{"formula": "single Ag adatom on suspended graphene with one C vacancy, biaxially stretched by 4%", "xc": "r²SCAN+rVV10", "remark": "this method missed its lab check", "E_sheet + E_free atom − E_sheet+atom at the most stable site [eV]": 2.74, "transition-state energy for penetration relative to the free atom [eV]": -1.09, "lowest-energy-site energy with respect to bulk silver [eV]": 0.42, "transition-state energy of through-layer migration, bulk silver as reference [eV]": 2.08, "lowest-energy-site energy with respect to an adatom on the pristine monolayer [eV]": -2.44, "energy difference between the penetration transition state and an adatom on the pristine sheet, positive if the transition state is higher [eV]": -0.78}
{"formula": "one Ir atom on free-standing monolayer h-BN with a single B vacancy, at 2% biaxial tension", "xc": "rev-vdW-DF2 on r²SCAN+rVV10 geometries", "remark": "the same calculation in r2SCAN+rVV10 missed its lab check", "E_sheet + E_free atom − E_sheet+atom at the most stable site [eV]": 9.68, "transition-state energy for penetration relative to the free atom [eV]": -8.00, "lowest-energy-site energy with respect to an adatom on the pristine monolayer [eV]": -8.56, "energy difference between the penetration transition state and an adatom on the pristine sheet, positive if the transition state is higher [eV]": -6.88}
{"formula": "Mo", "sg": "Im-3m, #229", "case": "Al-F complex (substitutional Al and off-center substitutional F on two Mo sites), separated by 3.33 Å, their lattice sites by 2.73 Å, 1 host atom adjacent to both, 5 Mo around F, 108-site supercell", "xc": "DFT (r2SCAN)", "remark": "this method missed its lab check on indium's pairs in Cu and Ag; may include binding to the vacancy beside F; may not be converged with the k-mesh", "E_b (positive if bound) [eV]": 0.048}
{"formula": "Al", "sg": "Fm-3m, #225", "case": "interstitial H paired with F sitting off-centre in the Al vacancy, 108-site cell, pair separation 3.05 Å, no common host neighbours, F with 3 and H with 3 Al neighbours", "xc": "RPBE on rescaled r²SCAN geometries", "remark": "not checked against measurements; takes r2SCAN's k-mesh correction, which is too large for this functional; may include binding to the vacancy beside F; the interaction reaches far, so further shells and periodic images may matter", "E_b (positive if bound) [eV]": 0.350}
{"formula": "one In atom on free-standing monolayer 1T-HfS2 with two S vacancies, one in each face and as close as they can be", "xc": "r²SCAN+rVV10", "remark": "this method missed its lab check", "E_sheet + E_free atom − E_sheet+atom at the most stable site [eV]": 2.41, "transition-state energy for penetration relative to the free atom [eV]": -0.87, "lowest-energy-site energy with respect to bulk indium [eV]": 0.24, "transition-state energy of through-layer migration, bulk indium as reference [eV]": 1.78, "lowest-energy-site energy with respect to an adatom on the pristine monolayer [eV]": -0.18, "energy difference between the penetration transition state and an adatom on the pristine sheet, positive if the transition state is higher [eV]": 1.37}
{"formula": "isolated Ti atom on a suspended pristine 1H-MoS2 monolayer", "xc": "rev-vdW-DF2 on r²SCAN+rVV10 geometries", "remark": "the same calculation in r2SCAN+rVV10 missed its lab check; a lower state that displaces an atom of the sheet isn't counted", "E_sheet + E_free atom − E_sheet+atom at the most stable site [eV]": 2.72}
{"formula": "isolated Ni atom on a suspended pristine 1H-MoTe2 monolayer", "xc": "r²SCAN+rVV10", "remark": "this method missed its lab check", "E_sheet + E_free atom − E_sheet+atom at the most stable site [eV]": 3.95, "transition-state energy for penetration relative to the free atom [eV]": -3.62, "lowest-energy-site energy with respect to bulk nickel [eV]": 0.90, "transition-state energy of through-layer migration, bulk nickel as reference [eV]": 1.23}
{"formula": "one Sc atom on free-standing monolayer 1H-MoSe2 with a vacancy of one Mo and all its six Se neighbours", "xc": "HSE06+rVV10 on r²SCAN+rVV10 geometries", "remark": "the same calculation in r2SCAN+rVV10 missed its lab check; includes a lasting relaxation of the sheet; the empty opening is metastable", "E_sheet + E_free atom − E_sheet+atom at the most stable site [eV]": 6.71, "lowest-energy-site energy with respect to an adatom on the pristine monolayer [eV]": -5.10}
{"formula": "one Rh atom on a free-standing octahedral (1T) PtSe2 monolayer missing one Se atom from its upper face", "xc": "r²SCAN+rVV10", "remark": "this method missed its lab check; a lower state that displaces an atom of the sheet isn't counted", "E_sheet + E_free atom − E_sheet+atom at the most stable site [eV]": 5.01, "lowest-energy-site energy with respect to bulk rhodium [eV]": 0.78, "lowest-energy-site energy with respect to an adatom on the pristine monolayer [eV]": -2.07}
{"formula": "single Y atom on freestanding 1H-MoS2 monolayer with an S divacancy formed by removing the top and bottom S atoms of one column", "xc": "rev-vdW-DF2 on r²SCAN+rVV10 geometries", "remark": "the same calculation in r2SCAN+rVV10 missed its lab check", "E_sheet + E_free atom − E_sheet+atom at the most stable site [eV]": 5.19, "transition-state energy for penetration relative to the free atom [eV]": -0.25, "lowest-energy-site energy with respect to an adatom on the pristine monolayer [eV]": -2.66, "energy difference between the penetration transition state and an adatom on the pristine sheet, positive if the transition state is higher [eV]": 2.29}
{"formula": "one In adatom on free-standing monolayer 1H-MoS2 with three vacant S columns around one ring", "xc": "RPBE on r²SCAN+rVV10 geometries", "remark": "the same calculation in r2SCAN+rVV10 missed its lab check", "E_sheet + E_free atom − E_sheet+atom at the most stable site [eV]": 2.71, "transition-state energy for penetration relative to the free atom [eV]": 0.25, "lowest-energy-site energy with respect to an adatom on the pristine monolayer [eV]": -2.04, "energy difference between the penetration transition state and an adatom on the pristine sheet, positive if the transition state is higher [eV]": 0.92}
{"formula": "individual Cu atom on a free-standing 1H-TaS2 membrane with a single-atom Ta vacancy", "xc": "r²SCAN+rVV10 on rev-vdW-DF2 geometries", "remark": "this method missed its lab check; noisy, as this method makes the sheet falsely magnetic", "E_sheet + E_free atom − E_sheet+atom at the most stable site [eV]": 5.69, "transition-state energy for penetration relative to the free atom [eV]": -4.95, "lowest-energy-site energy with respect to an adatom on the pristine monolayer [eV]": -2.45, "energy difference between the penetration transition state and an adatom on the pristine sheet, positive if the transition state is higher [eV]": -1.70}
{"formula": "one Co atom on free-standing monolayer h-BN with a single B vacancy, at 2% biaxial tension", "xc": "r²SCAN+rVV10", "remark": "this method missed its lab check", "E_sheet + E_free atom − E_sheet+atom at the most stable site [eV]": 8.26, "transition-state energy for penetration relative to the free atom [eV]": -8.13, "lowest-energy-site energy with respect to bulk cobalt [eV]": -3.36, "transition-state energy of through-layer migration, bulk cobalt as reference [eV]": -3.23, "lowest-energy-site energy with respect to an adatom on the pristine monolayer [eV]": -7.43, "energy difference between the penetration transition state and an adatom on the pristine sheet, positive if the transition state is higher [eV]": -7.29}
{"formula": "Cu", "sg": "Fm-3m", "case": "Al-B pair (Al on Cu's site and interstitial B), 108-site supercell", "xc": "RPBE on rescaled r²SCAN geometries", "remark": "not checked against measurements; the lone B has another site of nearly the same energy; may not be converged with the k-mesh", "E_bind for the most energetically favourable geometry found (positive if bound) [eV]": 0.021}
{"formula": "one tantalum atom on a free-standing, defect-free hexagonal BN monolayer", "xc": "HSE06+rVV10 on r²SCAN+rVV10 geometries", "remark": "the same calculation in r2SCAN+rVV10 missed its lab check", "E_sheet + E_free atom − E_sheet+atom at the most stable site [eV]": 0.68, "transition-state energy for penetration relative to the free atom [eV]": 3.41}
{"formula": "single Ta atom on freestanding pristine monolayer ZrS2 in the 1T phase", "xc": "rev-vdW-DF2 on r²SCAN+rVV10 geometries", "remark": "the same calculation in r2SCAN+rVV10 missed its lab check; may not be converged", "E_sheet + E_free atom − E_sheet+atom at the most stable site [eV]": 6.09, "transition-state energy for penetration relative to the free atom [eV]": -4.36}
{"formula": "one Re atom on free-standing monolayer h-BN with a four-atom hole (one N and its three neighbours) whose 6 rim atoms are replaced by O", "xc": "r²SCAN+rVV10", "remark": "this method missed its lab check; a second code binds it more weakly", "E_sheet + E_free atom − E_sheet+atom at the most stable site [eV]": 0.32, "transition-state energy for penetration relative to the free atom [eV]": 1.07}
{"formula": "single Fe atom on freestanding pristine monolayer HfS2 in the 1T phase", "xc": "RPBE on r²SCAN+rVV10 geometries", "remark": "the same calculation in r2SCAN+rVV10 missed its lab check", "E_sheet + E_free atom − E_sheet+atom at the most stable site [eV]": 3.21}
{"formula": "single Rh atom on free-standing monolayer 1H-MoS2 with a V_MoS6 vacancy complex (one Mo and its six S neighbours missing)", "xc": "HSE06+rVV10 on r²SCAN+rVV10 geometries", "remark": "the same calculation in r2SCAN+rVV10 missed its lab check; includes a lasting relaxation of the sheet; the empty opening is metastable", "E_sheet + E_free atom − E_sheet+atom at the most stable site [eV]": 6.65, "lowest-energy-site energy with respect to an adatom on the pristine monolayer [eV]": -4.01}
{"formula": "Ag", "sg": "Fm-3m, #225", "case": "substitutional Cu-In pair (both on Ag sites), 108-site cell, d_pair = 2.87 Å, site-to-site distance 2.90 Å, 4 host neighbors in common", "xc": "DFT (r2SCAN)", "remark": "this method missed its lab check on indium's pairs in Cu and Ag", "E_b (positive if bound) [eV]": 0.030}
{"formula": "Co adatom on free-standing O-doped 1H-WS2 monolayer (one upper-face S replaced by O)", "xc": "RPBE on r²SCAN+rVV10 geometries", "remark": "the same calculation in r2SCAN+rVV10 missed its lab check", "E_sheet + E_free atom − E_sheet+atom at the most stable site [eV]": 1.69, "transition-state energy for penetration relative to the free atom [eV]": 2.34, "lowest-energy-site energy with respect to an adatom on the pristine monolayer [eV]": 0.01, "energy difference between the penetration transition state and an adatom on the pristine sheet, positive if the transition state is higher [eV]": 4.05}
{"formula": "isolated Re atom on a suspended pristine 1H-WSe2 monolayer", "xc": "HSE06+rVV10 on r²SCAN+rVV10 geometries", "remark": "the same calculation in r2SCAN+rVV10 missed its lab check; a second code binds it more weakly; a lower state that displaces an atom of the sheet isn't counted", "E_sheet + E_free atom − E_sheet+atom at the most stable site [eV]": 2.01}
{"formula": "isolated Na atom on a suspended pristine 1H-WSe2 monolayer", "xc": "RPBE on r²SCAN+rVV10 geometries", "remark": "the same calculation in r2SCAN+rVV10 missed its lab check", "E_sheet + E_free atom − E_sheet+atom at the most stable site [eV]": 0.17, "transition-state energy for penetration relative to the free atom [eV]": 6.03}
{"formula": "one Mo atom on free-standing monolayer 1H-WSe2 with a vacancy of one W and all its six Se neighbours", "xc": "RPBE on r²SCAN+rVV10 geometries", "remark": "the same calculation in r2SCAN+rVV10 missed its lab check; the empty opening is metastable", "E_sheet + E_free atom − E_sheet+atom at the most stable site [eV]": 6.43, "transition-state energy for penetration relative to the free atom [eV]": -5.77, "lowest-energy-site energy with respect to an adatom on the pristine monolayer [eV]": -6.18, "energy difference between the penetration transition state and an adatom on the pristine sheet, positive if the transition state is higher [eV]": -5.52}